Calculated properties

Formula; Case; Method; Remark; Result
O vacancy with 2 N in place of 2 O beside it near the interface of Al2O3 on As-terminated In0.5Ga0.5As(001); 1.0 Å into the amorphous Al2O3 from interface 1, the upper (001) face of In0.5Ga0.5As terminated in arsenic, against Al2O3; hybrid DFT (HSE06); "one site in one model; includes a wider rearrangement of the stack; its depth differs with its charge; not checked against measurements"; reaction energy for passivation exchanging atoms with gas-phase N2 and O2, Fermi level at mid-gap of In0.5Ga0.5As, exothermic negative 6.49 eV
an O vacancy with 2 N in place of 2 O beside it near the interface of amorphous SiO2 on amorphous InGaZnO4; 2.2 Å into the amorphous InGaZnO4 from interface 1; hybrid DFT (HSE06); "one site in one model; a lower structure may be missing; not checked against measurements"; passivation reaction energy (negative if exothermic) exchanging atoms with N2 molecules and O2 molecules, Fermi level at mid-gap of amorphous InGaZnO4 9.28 eV
an O vacancy with 2 N in place of 2 O beside it near the interface of orthorhombic Hf0.5Zr0.5O2(100) on amorphous Al2O3; 0.0 Å into the amorphous Al2O3 from interface 1; HISS; "one site in one model; a lower structure may be missing; involves a charge at which two N have bonded as N2 or its anion; includes a wider rearrangement of the stack; not checked against measurements"; passivation reaction energy (negative if exothermic) exchanging atoms with N2 molecules and O2 molecules (Fermi level at mid-gap of orthorhombic Hf0.5Zr0.5O2) 8.24 eV
an O vacancy with 2 N in place of 2 O beside it near the interface of amorphous Al2O3 on amorphous InGa3Zn2O8; 0.3 Å into the amorphous InGa3Zn2O8 from interface 1; DFT (r2SCAN); "one site in one model; includes a wider rearrangement of the stack; a lower structure may be missing; involves a charge at which two N have bonded as N2 or its anion; the defect moves or rebonds away from this site; an unsure charge correction; not checked against measurements"; passivation reaction energy (negative if exothermic) exchanging atoms with N2 molecules and O2 molecules, Fermi level at mid-gap of amorphous InGa3Zn2O8 7.46 eV